the aqueous cleavage of the Si-Ge bond of SiF3-GeH3 (a cluster model of SiGe) by HF, 3 further explicit waters, etchant at 1 mol/L, associative path; ωB97M-V/SMD//B3LYP-D4 (remark: this method missed its lab check); electronic energy of the product complex relative to the isolated reactants -155.4 kJ mol⁻¹